Relaxed structures from a DFT study of an ordered monolayer of the amine C4H11N (R-NH2 → RNH2*, R = butyl) on bare RuO2(110)

They can include metastable forms, forms that only their symmetry keeps from distorting, and reference structures, such as a clean host or a free molecule. Many lattices were held, and may come from another functional. Learned potentials proposed many of the starting structures, and made any amorphous part.

A slab (8 C, 22 H, 2 N, 24 O and 12 Ru atoms), relaxed in rev-vdW-DF2 with the first 12 atoms held:
68
Lattice="5.1393 -3.4846 0 3.544 5.2269 0 0 0 36" pbc="T T F"
O 2.57 -1.742 1
O 0 0 1
Ru 3.855 -2.614 2.229
O 4.937 -1.017 2.229
Ru 1.285 -0.871 2.229
O 2.367 0.725 2.229
Ru 4.342 0.871 2.229
O 6.316 1.017 2.229
Ru 1.772 2.613 2.229
O 3.747 2.759 2.229
O 2.57 -1.742 3.457
O 0 0 3.457
O 4.346 0.875 4.138
O 1.775 2.617 4.138
Ru 5.141 -3.482 5.421
Ru 2.572 -1.738 5.401
O 4.544 -1.599 5.386
Ru 5.63 0.001 5.36
O 1.971 0.145 5.387
O 6.717 1.604 5.398
Ru 3.06 1.745 5.36
O 4.142 3.35 5.398
O 4.346 0.873 6.595
O 1.776 2.616 6.597
O 2.574 -1.723 7.334
O 5.154 -3.448 7.374
Ru 6.91 -0.84 8.524
Ru 4.346 0.908 8.519
Ru 3.839 -2.57 8.635
O 4.932 -0.968 8.597
Ru 1.322 -0.861 8.634
O 2.388 0.762 8.608
O 6.317 1.035 8.579
O 3.735 2.788 8.565
O 5.198 -3.393 9.743
O 6.06 3.406 9.887
H 3.704 2.027 10.647
N 6.666 -0.829 10.723
H 5.659 -0.646 10.672
N 4.268 1.175 10.714
H 5.187 1.524 11.022
H 2.76 -0.221 11.129
H 7.352 1.113 11.101
H 1.585 1.683 11.056
C 7.329 0.148 11.628
C 3.635 0.205 11.644
H 3.253 3.358 11.725
H 4.306 -0.661 11.767
C 6.729 0.319 13.026
C 3.251 0.723 13.032
H 5.84 0.965 12.976
H 2.311 1.294 12.975
H 6.383 -0.644 13.445
H 4.008 1.424 13.432
H 8.106 1.901 13.538
H 2.327 -1.147 13.584
C 3.047 -0.427 14.02
C 7.729 0.962 13.989
H 3.997 -0.979 14.139
H 3.469 3.785 14.097
H 1.594 0.593 15.288
H 6.25 1.919 15.275
C 2.551 0.054 15.383
C 7.118 1.245 15.36
H 6.769 0.312 15.834
H 3.277 0.745 15.844
H 7.842 1.715 16.044
H 2.397 -0.782 16.082

A slab (8 C, 22 H, 2 N, 24 O and 12 Ru atoms), relaxed in rev-vdW-DF2 with the first 12 atoms held:
68
Lattice="5.1393 -3.4846 0 3.544 5.2269 0 0 0 36" pbc="T T F"
O 2.57 -1.742 1
O 0 0 1
Ru 3.855 -2.614 2.229
O 4.937 -1.017 2.229
Ru 1.285 -0.871 2.229
O 2.367 0.725 2.229
Ru 4.342 0.871 2.229
O 6.316 1.017 2.229
Ru 1.772 2.613 2.229
O 3.747 2.759 2.229
O 2.57 -1.742 3.457
O 0 0 3.457
O 6.921 -0.855 4.135
O 4.353 0.885 4.127
Ru 2.579 -1.729 5.41
O 4.55 -1.591 5.38
Ru 0.01 0.014 5.427
Ru 5.624 0.018 5.355
O 1.978 0.153 5.377
O 6.723 1.614 5.414
Ru 3.075 1.746 5.351
O 4.151 3.358 5.412
O 4.338 0.868 6.6
O 1.777 2.613 6.563
O 2.608 -1.679 7.345
O 5.18 -3.42 7.382
Ru 6.944 -0.811 8.446
Ru 4.388 0.929 8.546
O 6.353 1.064 8.523
O 4.986 -0.947 8.641
Ru 1.343 -0.828 8.648
O 3.763 2.804 8.555
Ru 3.869 -2.54 8.655
O 2.418 0.804 8.654
O 5.159 -3.447 9.744
O 2.584 -1.727 9.908
N 4.602 1.192 10.66
H 4.994 2.156 10.679
H 6.401 0.077 10.799
H 3.67 1.173 11.139
H 2.434 -0.54 11.403
C 5.51 0.307 11.421
H 1.232 0.534 11.416
H 4.984 -0.644 11.607
N 2.068 0.259 11.95
H 6.622 1.825 12.477
C 5.981 0.956 12.723
H 2.489 3.087 13.091
H 4.665 4.029 13.218
C 1.659 -0.227 13.278
H 5.1 1.352 13.263
C 6.735 -0.021 13.623
H 0.943 0.494 13.71
H 3.602 -1.036 13.752
H 6.095 -0.905 13.798
C 2.846 -0.375 14.222
H 3.329 0.613 14.342
H 7.75 1.486 14.833
C 7.13 0.585 14.967
H 6.237 0.878 15.544
H 5.554 3.295 15.466
C 2.467 -0.933 15.593
H 2.565 3.357 15.58
H 1.684 -0.295 16.043
H 4.466 -1.642 16.11
C 3.661 -1.024 16.542
H 4.083 -0.025 16.741
H 3.381 -1.468 17.509

A slab (8 C, 22 H, 2 N, 24 O and 12 Ru atoms), relaxed in rev-vdW-DF2 with the first 12 atoms held:
68
Lattice="0.9744 6.9692 0 -5.1393 3.4846 0 0 0 36" pbc="T T F"
O 0 0 1
O -2.569 1.742 1
Ru -1.285 0.871 2.229
O -0.202 2.467 2.229
Ru -3.854 2.613 2.229
O -2.772 4.21 2.229
Ru -0.797 4.356 2.229
Ru -3.367 6.098 2.229
O -1.393 6.244 2.229
O -3.962 7.986 2.229
O 0 0 3.457
O -2.569 1.742 3.457
O -0.802 4.349 4.137
O -3.369 6.094 4.137
O -0.601 1.877 5.397
Ru 0.486 3.481 5.358
O -3.175 3.621 5.397
Ru -2.085 5.222 5.358
O -0.999 6.824 5.384
Ru 0.969 6.964 5.421
O -3.571 8.568 5.383
Ru -1.599 8.707 5.399
O -0.791 4.362 6.588
O -3.373 6.09 6.599
O -1.617 8.692 7.333
O 0.953 6.949 7.37
Ru -0.827 4.348 8.508
Ru -3.401 6.079 8.528
O -0.228 2.474 8.573
O -2.788 4.202 8.554
O -1.434 6.227 8.606
Ru -0.357 7.849 8.635
O -3.995 7.963 8.606
Ru -2.866 9.546 8.64
O -5.124 3.51 9.712
O -1.607 8.696 9.931
N -1.106 4.303 10.682
H -2.126 4.415 10.654
N -3.473 6.321 10.742
H -4.015 7.189 10.673
H -0.979 3.342 11.029
H -0.549 6.292 10.982
H -2.541 6.66 11.021
H 0.144 1.516 11.304
C -0.476 5.342 11.53
H 0.609 5.156 11.576
C -4.093 5.428 11.767
H -3.436 4.561 11.936
C -1.037 5.508 12.937
H -1.99 6.051 12.889
H -0.36 2.85 13.135
C -4.415 6.134 13.107
H -3.928 7.127 13.124
H 0.083 7.284 13.308
H -1.256 4.534 13.406
C -0.098 6.321 13.817
H -4.254 9.299 13.876
H -4.432 4.381 14.396
C -4.058 5.413 14.415
H -2.97 5.332 14.526
C -0.645 6.57 15.223
H -1.569 7.17 15.189
H -0.588 2.739 15.573
C -4.627 6.155 15.625
H -0.882 5.621 15.731
H -4.233 7.184 15.678
H 0.077 7.111 15.853
H -4.366 5.652 16.569

A slab (8 C, 22 H, 2 N, 36 O and 18 Ru atoms), relaxed in rev-vdW-DF2 with the first 18 atoms held:
86
Lattice="-1.5952 8.7116 0 -6.1137 -3.4846 0 0 0 36" pbc="T T F"
O 0 0 1
O -2.569 1.742 1
O -5.139 3.484 1
O -6.316 -1.017 2.229
Ru -4.341 -0.871 2.229
O -2.367 -0.726 2.229
Ru -1.285 0.871 2.229
O -4.937 1.017 2.229
Ru -3.854 2.613 2.229
O -2.772 4.21 2.229
Ru -6.424 4.356 2.229
Ru -0.797 4.356 2.229
O -5.341 5.952 2.229
Ru -3.367 6.098 2.229
O -1.393 6.244 2.229
O 0 0 3.457
O -2.569 1.742 3.457
O -5.139 3.484 3.457
O -4.331 -0.85 4.13
O -6.903 0.894 4.133
O -3.348 6.11 4.131
Ru -5.632 0.025 5.347
Ru -4.63 6.972 5.342
Ru -6.102 -3.468 5.398
O -1.96 -0.127 5.403
O -4.528 1.62 5.427
Ru -2.555 1.757 5.426
O -0.591 1.9 5.363
O -7.098 3.356 5.409
Ru -5.129 3.502 5.427
O -3.16 3.637 5.387
Ru -2.073 5.239 5.366
O -5.724 5.381 5.365
O -4.335 -0.863 6.54
O -0.806 4.352 6.61
O -3.371 6.091 6.6
O -6.07 -3.421 7.317
O -2.5 1.818 7.375
O -5.089 3.559 7.379
Ru -4.284 -0.799 8.405
O -2.331 -0.666 8.527
O -4.879 1.066 8.516
Ru -3.355 6.165 8.54
Ru -6.852 0.942 8.554
Ru -3.79 2.688 8.634
O -5.331 6.039 8.639
O -1.381 6.292 8.551
O -6.227 -0.944 8.654
Ru -1.172 0.895 8.673
O -2.708 4.299 8.687
Ru -6.444 4.443 8.659
O -2.513 1.758 9.744
O -5.125 3.536 9.768
O -1.613 8.683 9.979
H -5.624 1.797 10.613
N -6.488 1.232 10.684
N -3.208 6.431 10.69
H -2.368 7.044 10.678
H -5.974 -0.784 11.029
H -2.967 -0.7 11.005
H -1.049 5.376 11.085
H -2.997 5.511 11.092
H -6.018 5.985 11.148
H -2.321 3.182 11.465
C -6.336 0.079 11.61
C -4.207 7.12 11.555
H -4.416 4.293 12.001
C -5.366 6.238 12
H -1.198 1.112 12.269
C -1.556 3.228 12.26
H -5.578 0.318 12.377
H -6.87 3.981 12.374
H -3.667 7.502 12.443
H -4.385 -1.867 12.692
H -3.65 1.468 12.669
C -4.958 4.945 12.708
C -1.546 1.881 12.982
H -1.838 4.035 12.967
C -6.181 4.176 13.213
C -2.933 1.515 13.507
H -4.275 5.166 13.551
H -5.899 3.212 13.667
H -0.818 1.9 13.814
H -2.937 0.538 14.016
H -6.737 4.757 13.968
H -3.304 2.268 14.223

A slab (8 C, 22 H, 2 N, 36 O and 18 Ru atoms), relaxed in rev-vdW-DF2 with the first 18 atoms held:
86
Lattice="7.7089 -5.2269 0 3.544 5.2269 0 0 0 36" pbc="T T F"
O 5.139 -3.485 1
O 2.57 -1.742 1
O 0 0 1
Ru 6.424 -4.356 2.229
O 7.507 -2.76 2.229
Ru 3.855 -2.614 2.229
O 4.937 -1.017 2.229
Ru 1.285 -0.871 2.229
Ru 6.911 -0.871 2.229
O 8.886 -0.725 2.229
O 2.367 0.725 2.229
Ru 4.342 0.871 2.229
O 6.316 1.017 2.229
Ru 1.772 2.613 2.229
O 3.747 2.759 2.229
O 5.139 -3.485 3.457
O 2.57 -1.742 3.457
O 0 0 3.457
O 6.917 -0.871 4.127
O 4.339 0.878 4.132
O 1.775 2.616 4.13
Ru 5.637 -0.005 5.34
Ru 7.709 -5.222 5.434
Ru 5.142 -3.484 5.402
O 7.116 -3.342 5.384
Ru 2.575 -1.742 5.431
Ru 8.201 -1.742 5.352
O 4.542 -1.598 5.384
O 9.287 -0.143 5.392
O 1.97 0.141 5.41
O 6.713 1.604 5.391
Ru 3.045 1.755 5.352
O 4.145 3.351 5.415
O 4.34 0.873 6.548
O 9.464 -2.616 6.605
O 6.926 -0.869 6.58
O 5.151 -3.476 7.325
O 7.713 -5.213 7.388
O 2.587 -1.735 7.387
Ru 4.372 0.864 8.425
Ru 6.91 -0.858 8.504
O 7.531 -2.738 8.637
O 4.947 -1.01 8.556
Ru 1.3 -0.864 8.642
O 8.875 -0.723 8.614
O 2.408 0.749 8.614
O 6.326 1.017 8.566
Ru 1.793 2.625 8.552
O 3.766 2.734 8.559
Ru 6.368 -4.301 8.682
Ru 3.92 -2.647 8.683
O 2.598 -1.761 9.774
O 11.213 -0.01 9.769
O 5.162 -3.449 10.007
N 6.692 -0.926 10.647
N 2.12 2.754 10.697
H 6.275 -1.871 10.759
H 9.974 -1.458 10.822
H 4.867 0.091 10.838
H 3.063 2.357 10.811
H 7.626 -0.919 11.068
H 7.934 -3.233 11.234
H 6.33 1.064 11.215
C 5.856 0.078 11.345
H 2 0.186 11.313
C 8.915 -3.082 11.709
C 1.71 0.789 12.191
H 4.825 3.291 12.328
H 10.957 0.061 12.36
H 3.932 -1.538 12.51
H 5.446 -2.423 12.593
H 8.794 -2.39 12.565
C 5.648 -0.265 12.82
H 2.614 0.921 12.818
C 4.896 -1.58 13.049
C 0.626 0.037 12.969
H 6.632 -0.294 13.329
H 5.089 0.568 13.289
C 4.551 3.812 13.263
H 3.72 3.266 13.74
H 0.396 0.567 13.912
H 5.418 3.751 13.94
C 4.67 -1.872 14.531
H 7.656 2.416 14.676
H 4.099 -1.064 15.018
H 5.628 -1.967 15.068

A slab (8 C, 22 H, 2 N, 36 O and 18 Ru atoms), relaxed in rev-vdW-DF2 with the first 18 atoms held:
86
Lattice="-1.5952 8.7116 0 -6.1137 -3.4846 0 0 0 36" pbc="T T F"
O 0 0 1
O -2.569 1.742 1
O -5.139 3.484 1
O -6.316 -1.017 2.229
Ru -4.341 -0.871 2.229
O -2.367 -0.726 2.229
Ru -1.285 0.871 2.229
O -4.937 1.017 2.229
Ru -3.854 2.613 2.229
O -2.772 4.21 2.229
Ru -6.424 4.356 2.229
Ru -0.797 4.356 2.229
O -5.341 5.952 2.229
Ru -3.367 6.098 2.229
O -1.393 6.244 2.229
O 0 0 3.457
O -2.569 1.742 3.457
O -5.139 3.484 3.457
O -4.333 -0.849 4.132
O -6.891 0.884 4.13
O -3.356 6.119 4.131
Ru -3.061 -1.718 5.348
Ru -2.059 5.23 5.342
Ru -6.101 -3.469 5.427
O -1.96 -0.121 5.428
Ru -5.616 0.012 5.363
O -4.529 1.615 5.409
Ru -2.561 1.762 5.428
O -0.591 1.896 5.387
O -7.1 3.359 5.404
Ru -5.129 3.502 5.398
O -3.155 3.64 5.365
O -5.732 5.386 5.364
O -3.359 6.103 6.539
O -4.351 -0.873 6.607
O -0.797 4.345 6.6
O -5.101 3.554 7.317
O -6.052 -3.404 7.376
O -2.527 1.823 7.381
Ru -3.327 6.181 8.406
O -2.321 -0.669 8.516
Ru -6.9 0.949 8.541
O -1.368 6.313 8.516
Ru -4.292 -0.798 8.554
Ru -1.229 0.951 8.634
O -4.931 1.073 8.56
O -2.766 4.308 8.639
O -5.267 6.031 8.65
O -6.261 -0.922 8.69
Ru -3.882 2.71 8.662
Ru -6.319 4.387 8.671
O -7.663 5.249 9.741
O -2.574 1.782 9.774
O -5.152 3.471 9.977
H -3.316 0.34 10.592
N -3.949 -0.487 10.671
N -6.931 1.342 10.672
H -6.121 1.987 10.78
H -1.639 5.436 10.788
H -4.391 6.465 10.913
H -4.815 -0.148 11.098
H -0.619 2.789 11.177
H -5.282 -2.536 11.471
C -3.386 -1.552 11.543
H -3.011 3.561 11.47
C -0.88 3.732 11.681
H -5.164 4.475 12.104
C -4.513 -2.313 12.232
H -2.689 -1.102 12.275
C -2.268 3.575 12.287
H -2.046 1.445 12.416
H -6.258 0.444 12.484
H -1.482 7.582 12.534
H -4.501 2.007 12.733
H -2.499 4.441 12.936
C -5.687 5.076 12.868
H -4.979 -1.66 12.996
C -2.374 2.269 13.077
C -6.903 4.294 13.372
C -3.79 1.994 13.577
H -4.975 5.251 13.696
H -6.614 3.328 13.815
H -1.67 2.283 13.93
H -3.861 1.015 14.078
H -7.46 4.86 14.138
H -4.122 2.763 14.293

A slab (4 C, 11 H, 1 N, 24 O and 12 Ru atoms), relaxed in rev-vdW-DF2 with the first 12 atoms held:
52
Lattice="0.9744 6.9692 0 -5.1393 3.4846 0 0 0 36" pbc="T T F"
O 0 0 1
O -2.569 1.742 1
Ru -1.285 0.871 2.229
O -0.202 2.467 2.229
Ru -3.854 2.613 2.229
O -2.772 4.21 2.229
Ru -0.797 4.356 2.229
Ru -3.367 6.098 2.229
O -1.393 6.244 2.229
O -3.962 7.986 2.229
O 0 0 3.457
O -2.569 1.742 3.457
O -0.793 4.364 4.133
O -3.361 6.11 4.124
Ru -2.091 5.242 5.348
Ru -4.637 6.969 5.348
Ru -2.561 1.753 5.409
O -0.591 1.886 5.383
Ru -5.134 3.49 5.432
O -3.167 3.634 5.381
O -0.99 6.838 5.408
O -3.56 8.58 5.408
O -0.798 4.364 6.556
O -3.371 6.089 6.598
O -2.533 1.787 7.348
O -5.101 3.53 7.384
Ru -0.753 4.399 8.432
Ru -3.337 6.14 8.546
O -3.933 8.017 8.537
O -0.174 2.533 8.625
O -2.705 4.258 8.649
O -1.368 6.266 8.564
Ru -1.28 0.931 8.664
Ru -3.787 2.637 8.668
O -5.102 3.526 9.739
O -1.615 8.672 9.927
H -0.226 4.479 10.65
N -3.177 6.299 10.679
H -2.651 7.188 10.8
H -2.538 5.539 10.94
H 0.097 1.96 11.135
C -4.39 6.228 11.544
C 0.006 4.069 11.665
H -0.41 6.872 11.782
H -3.486 8.949 11.91
H -0.97 3.852 12.138
C -4.395 8.637 12.455
H -4.084 5.913 12.56
C -0.127 6.379 12.725
H -1.046 6.102 13.273
H 0.409 7.123 13.336
H -4.06 8.197 13.414

A slab (4 C, 11 H, 1 N, 24 O and 12 Ru atoms), relaxed in rev-vdW-DF2 with the first 12 atoms held:
52
Lattice="5.1393 -3.4846 0 3.544 5.2269 0 0 0 36" pbc="T T F"
O 2.57 -1.742 1
O 0 0 1
Ru 3.855 -2.614 2.229
O 4.937 -1.017 2.229
Ru 1.285 -0.871 2.229
O 2.367 0.725 2.229
Ru 4.342 0.871 2.229
O 6.316 1.017 2.229
Ru 1.772 2.613 2.229
O 3.747 2.759 2.229
O 2.57 -1.742 3.457
O 0 0 3.457
O 6.918 -0.859 4.124
O 4.349 0.882 4.132
Ru 5.64 0.003 5.346
Ru 3.052 1.756 5.345
Ru 2.578 -1.733 5.433
O 4.546 -1.593 5.384
Ru 0.008 0.009 5.415
O 1.978 0.147 5.381
O 6.719 1.613 5.412
O 4.153 3.352 5.41
O 4.337 0.874 6.559
O 1.774 2.613 6.586
O 2.605 -1.691 7.389
O 0.041 0.046 7.355
Ru 4.385 0.915 8.443
Ru 6.941 -0.824 8.518
O 6.345 1.052 8.529
O 4.978 -0.957 8.624
O 2.42 0.787 8.636
O 3.776 2.783 8.56
Ru 3.915 -2.588 8.667
Ru 1.295 -0.809 8.677
O 2.602 -1.706 9.748
O 3.542 5.213 9.93
H 5.074 1.256 10.664
N 1.949 2.755 10.651
H 2.612 3.543 10.78
H 2.436 1.884 10.893
H 5.103 -1.212 11.193
C 5.914 -0.559 11.551
C 5.494 0.902 11.635
H 6.394 1.533 11.769
H 4.284 3.294 12.13
H 3.497 0.791 12.475
H 6.2 -0.902 12.564
C 4.489 1.199 12.748
C 4.41 2.699 13.049
H 5.347 3.043 13.516
H 4.786 0.658 13.665
H 3.584 2.937 13.738

A slab (4 C, 11 H, 1 N, 24 O and 12 Ru atoms), relaxed in rev-vdW-DF2 with the first 12 atoms held:
52
Lattice="0.9744 6.9692 0 -5.1393 3.4846 0 0 0 36" pbc="T T F"
O 0 0 1
O -2.569 1.742 1
Ru -1.285 0.871 2.229
O -0.202 2.467 2.229
Ru -3.854 2.613 2.229
O -2.772 4.21 2.229
Ru -0.797 4.356 2.229
Ru -3.367 6.098 2.229
O -1.393 6.244 2.229
O -3.962 7.986 2.229
O 0 0 3.457
O -2.569 1.742 3.457
O -0.792 4.366 4.122
O -3.363 6.104 4.13
Ru 0.478 3.498 5.344
Ru -2.067 5.225 5.344
Ru -2.565 1.747 5.435
O -0.598 1.889 5.385
Ru -5.132 3.493 5.412
O -3.16 3.627 5.386
O -0.99 6.836 5.407
O -3.56 8.578 5.407
O -3.368 6.105 6.547
O -0.799 4.351 6.593
O -2.537 1.781 7.387
O -5.107 3.521 7.352
Ru -3.329 6.14 8.419
Ru -0.779 4.39 8.539
O -1.371 6.269 8.541
O -0.138 2.507 8.634
O -2.754 4.275 8.618
O -3.944 8.002 8.572
Ru -1.224 0.886 8.672
Ru -3.852 2.667 8.672
O -2.524 1.797 9.747
O 0.956 6.925 9.925
N -0.659 4.433 10.674
H -2.519 6.555 10.695
H 0.054 5.166 10.836
H -0.243 3.521 10.901
H -2.685 4.091 11.184
C -1.831 4.673 11.564
C -2.148 6.159 11.666
H -1.211 6.723 11.838
H -3.354 8.57 12.062
H -4.151 6.09 12.488
H -1.586 4.289 12.573
C -3.159 6.5 12.759
C -3.236 8.01 13.004
H -2.303 8.371 13.466
H -2.876 5.989 13.698
H -4.067 8.276 13.678
